Computed values

When a carbon interstitial (C_i) in monoclinic gallium sesquioxide (net spin 1 μB at charge +3 and 0 μB at charge +2, in a metastable form at charge +3) is calculated with HSE06 (remark: one charge is never the lowest (negative U); the carrier changes its orbital on the way; one vibration describes it poorly; the host also self-traps holes; such barriers missed their lab check, and real ones can be far lower), the ΔE_b for hole capture, q = +2 (classical, from potential energy curves along the configuration coordinate) is 0.19 eV and the Marcus-theory energy barrier to hole capture, initial charge +2 is 0.14 eV.
When bis(ethylcyclopentadienyl)ruthenium adsorbed on a full inhibitor layer of methanethiol (bound by MeSH → CH3S* + ½ H2; 6.3 per nm²) on clean Ru(0001) surface (1.57 nm² cell) is calculated with r2SCAN+rVV10 (remark: not checked against measurements), the E_ads of the molecule (negative = bound) is -0.68 eV.